Calculated properties

- H interstitial at Si3N4/polar Al0.25Ga0.75N interfaces, 2.0 Å into the amorphous Si3N4 from interface 2, the N face, (000-1), of Al0.25Ga0.75N against Si3N4, bonded to 1 N at charge +1, bonded to 1 N at charge -1: DFT (r2SCAN) (remark: one site in one model; includes a wider rearrangement of the stack; the defect moves or rebonds away from this site; the H stays a proton, with its electrons on the stack's own atoms; not converged with the cell's size; the same calculation in HSE06 missed its lab check) U_eff (q = 0) -2.23 eV
- thermal ALD of CuAl2 on Al/Cu-terminated θ-CuAl2(101) from [CuI]3, then Al(CH3CH(CH2)CH3)3, doses: 10 Pa for 2 s then 100 Pa for 10 s, with 5 s purges: a mean-field microkinetic model on r2SCAN+rVV10//rev-vdW-DF2 (worse than guessing on published processes) (remark: this model missed its lab check; growth may be false or begin too cold, as the functionals may put it too far downhill; growth from the precursor alone may be false; saturation is unsure, as dense layers rebuild the surface; unlimited, CVD-like growth from an endless supply of gas, off the film's composition, with solid CuI favoured) net Al GPC at 100 °C 3.4 atoms/nm², net Cu GPC at 100 °C 76 atoms/nm², net Al GPC at 200 °C 1600 atoms/nm², net Cu GPC at 200 °C 7300 atoms/nm²
- h-BN, nitrogen-site carbon paired with nitrogen-site carbon (C_N–C_N), at the measured lattice, charge +1, spin 1/2, about C2v symmetry, nucleus: B with 1 N at 1.42 Å and 2 C at 1.51 Å, 1.51 Å from the atom with the most spin: r2SCAN on HSE06 geometries (remark: in a test radical the isotropic part was over 25% off the all-electron value) isotropic component of the boron-11 hyperfine interaction -19.8 MHz, b(¹¹B) (A∥ = a + 2b) 1.88 MHz
- C on Si's site near the interface of nitrided SiO2 on the polar faces of 4H-SiC, 1.9 Å into the amorphous SiO2 from interface 2, the C face, (000-1), of 4H-SiC against nitrided SiO2, at a site bonded to 4 O: hybrid DFT (HSE06) (remark: one site in one model; this method missed its lab check) isotropic hyperfine constant a_iso for C-13 on the atom carrying the most spin, charge state +1 120.1 MHz
- amorphous In-Ga-Zn oxide (In:Ga:Zn = 2:1:2), Ga atom (bonded to 4 O and 1 H; to 4 O without the defect; 1.92 Å from the defect) at interstitial H (charge -1; as H on metal; nearest metals Ga at 1.6 Å, Ga at 1.9 Å, Zn at 3.1 Å, In at 3.1 Å and Ga at 3.4 Å): DFT (r2SCAN) (remark: such values missed their lab check; a learned potential made the glass; usually not the lowest form at this charge; includes a lasting rearrangement of the glass) ⁷¹Ga quadrupolar coupling constant C_Q -20.8 MHz, quadrupolar asymmetry parameter η_Q 0.12
- Si(110) with singly terminated top-layer atoms (2.4 per nm² carrying F instead of H, any others keeping H), recoil ejection of SiF from the surface, kick along the outward normal to the group SiF as a whole, which has 3 Si-Si bonds to the surface and whose Si lies 1.31 Å below the highest atom, 1.25 nm² cell at 0 K, one trajectory after a recoil of 10.07 eV: r2SCAN molecular dynamics F_restoring on SiF at t = 92.09 fs 1.04 eV/Å, F_restoring on SiF at t = 119.09 fs 0.30 eV/Å
- amorphous In2O3, O atom (neighbours In at 2.03 Å (which has 5 O), In at 2.05 Å (5 O), In at 2.09 Å (6 O)), defect-free, quenched sample 5, 1 eV broadening, energy scale calibrated to ZnO's measured peak: r2SCAN with half a core hole (remark: not checked against measurements; a learned potential made the glass) O K-edge XAS peak cross-section (1st of 2 peaks) 0.93 Mb, peak absorption cross section at the oxygen K edge (2nd peak out of 2) 0.94 Mb
- hydroxylated (-111) surface of monoclinic ZrO2 with 4.5 bridging OH groups per nm², O atom (bonded to C and Hf, and to Zr of the surface) of intact adsorbed Hf(MeCp)2Me(OMe), coverage 0.75 per nm²: r2SCAN ΔSCF on r2SCAN+rVV10 geometries (remark: not checked against measurements) core-level O 1s binding-energy shift (relative to O bonded to C and Hf in gaseous Hf(MeCp)2Me(OMe)) -0.66 eV, initial-state part of the O 1s shift (relative to O bonded to C and Hf in gaseous Hf(MeCp)2Me(OMe)) 0.41 eV, final-state (screening) part of the O 1s shift (relative to O bonded to C and Hf in gaseous Hf(MeCp)2Me(OMe)) -1.07 eV
- reaction of RuO(OH)F3 with H2O to form RuO(OH)2F2 and HF in the gas phase: transition-state theory with Eckart tunneling on CCSD(T)//ωB97X-D3(BJ) (remark: the same calculation in ωB97M-V missed its lab check on rates; its basis overbinds saddles with such heavy atoms, so the barrier is probably too low) log10 k at 100 °C (high-pressure limit, k in cm³ molecule⁻¹ s⁻¹) -15.2, log10 k at 200 °C (high-pressure limit, k in cm³ molecule⁻¹ s⁻¹) -15.0, log10 k at 300 °C (high-pressure limit, k in cm³ molecule⁻¹ s⁻¹) -14.8, log10 k at 400 °C (high-pressure limit, k in cm³ molecule⁻¹ s⁻¹) -14.7
- Sc_Co in FM Co(0001) (site depth 4.0 Å): RPBE on rescaled rev-vdW-DF2 geometries (remark: the same calculation in rev-vdW-DF2 missed its lab check on pure metals) Sc-for-Co substitutional energy E_subst (reference states: pure solid Sc, pure ferromagnetic solid Co) 0.24 eV
- BaZrO3 (perovskite, 8 f.u.) with Nb-for-Zr substitution (×2) and Ba vacancy (×1), lowest arrangement found, stress-free, space group R-3m, pseudocubic axes a ≤ b ≤ c, single domain at 0 K and fixed strain: r2SCAN+rVV10 with PBEsol's Born charges and ε∞ (remark: this method missed its lab check) mean zero-frequency dielectric permittivity ε(0) 77.1, static κ along the a axis 77.1, total (electronic + ionic) dielectric constant along b 77.1, static permittivity parallel to the c axis 77.1
- SiH2I2 adsorbed on Ru/Si-terminated CsCl-type RuSi(110) precovered with 6.2 CO per nm², 0.97 nm² cell: RPBE//rev-vdW-DF2 (remark: the same calculation in rev-vdW-DF2 missed its lab check on clean surfaces; it may split as it lands) E_ads (negative if bound) 0.70 eV, change in adsorption energy relative to the clean surface (positive = weaker binding) 1.49 eV
- N_O near the a-Al2O3/a-InGaZnO4 interface, 0.2 Å into the amorphous InGaZnO4 from interface 1: hybrid DFT (HSE06) (remark: one site in one model; the glass itself may hold the carrier; includes a wider rearrangement of the stack; an unsure charge correction; its depth differs with its charge; this method missed its lab check) (+7/+5) charge transition level above the VBM of amorphous InGaZnO4 0.25 eV
- 6-layer MoS2 slab with layer sequence AbA, CaC, BcB, CaC, AbA, BcB, listed from the bottom, sites lettered from the bottom, anions in capitals: rev-vdW-DF2 (remark: not checked against measurements) lattice constant (fixed at the monolayer value) 3.163 angstrom, out-of-plane potential difference (top minus bottom, in vacuum) -63.4 mV, out-of-plane 2D polarisation (positive upwards) -0.561 pC/m
- (110) surface of ZnF2 with one extra ZnF2 unit, ligand transfer F* + SiHCl(CH3)2 → Cl* + SiHF(CH3)2, which hands Cl to the added Zn atom (originally bonded to 5 F), 1.65 nm² cell: transition-state theory on r2SCAN+rVV10 (remark: this method missed its lab check on barriers; the products lie above the transition state) log10 of the surface reaction rate constant in s⁻¹ at 150 °C, from the adsorbed state 6.9, log10 of the surface reaction rate constant in s⁻¹ at 250 °C, from the adsorbed state 8.0, log10 of the surface reaction rate constant in s⁻¹ at 350 °C, from the adsorbed state 8.8
- low-cristobalite SiO2(101) (single-silanol coverage: 4.9 nm⁻²), band of the O-H stretch of weakly hydrogen-bonded OH bonded to Si (the higher in wavenumber of 2 such; 2 modes per cell) at the reacting site before the step O-SiMe3* + AlMe3 → O-AlMe2* + SiMe4 (earlier: SiMe3(NMe2) binds at O-H and loses NMe2 as HNMe2), 1.6 nm² cell: rev-vdW-DF2 (remark: such values missed their lab check in r2SCAN+rVV10) intensity-weighted average harmonic wavenumber 3608 cm-1